Computed values

Calculations on an isolated pair of neutral F and Zr atoms (lowest electronic state found, spin-unrestricted) with scalar-relativistic CCSD(T) (remark: unlike r2SCAN's) yield a 2M_S at R = 1.1 Å of 1, a 2M_S at R = 1.2 Å of 1, a 2M_S at R = 1.5 Å of 1 and a 2M_S at R = 1.6 Å of 1. With scalar-relativistic LDA, we obtain for an isolated neutral Xe–La atom pair (lowest-energy spin-unrestricted solution found) (remark: unlike r2SCAN's) a 2M_S at R = 3.5 Å of 1 and a 2M_S at R = 3.75 Å of 1. With scalar-relativistic PBE0, we obtain for an isolated neutral Sc–Zn atom pair (lowest-energy spin-unrestricted solution found) (remark: unlike r2SCAN's) a 2M_S at R = 0.45 Å of 1. Calculations on an isolated neutral Al–Pt atom pair (lowest-energy spin-unrestricted solution found) with scalar-relativistic r2SCAN yield a 2M_S at R = 1.2 Å of 1, a 2M_S at R = 1.3 Å of 1, a 2M_S at R = 1.4 Å of 1, a 2M_S at R = 1.5 Å of 1, a 2M_S at R = 1.6 Å of 1 and a 2M_S at R = 1.8 Å of 1. Calculations on the Ar–Ar pair (neutral atoms, isolated) (lowest-energy spin-unrestricted solution found) with scalar-relativistic LDA (remark: unlike r2SCAN's) yield a 2M_S at R = 1 Å of 0.00 and a 2M_S at R = 1.4 Å of 0.00. With scalar-relativistic r2SCAN, we obtain for an isolated neutral Zn–Nb atom pair (lowest-energy spin-unrestricted solution found) a 2M_S at R = 2.2 Å of 5, a 2M_S at R = 2.4 Å of 5 and a 2M_S at R = 2.6 Å of 5. Calculations on an isolated neutral Kr–Sn atom pair (lowest-energy spin-unrestricted solution found) with scalar-relativistic CCSD(T) (remark: unlike r2SCAN's) yield a 2M_S at R = 0.5 Å of 2. Calculations on an isolated neutral Ag–Re atom pair (lowest-energy spin-unrestricted solution found) with scalar-relativistic CCSD(T) (remark: unlike r2SCAN's) yield a 2M_S at R = 1.4 Å of 2.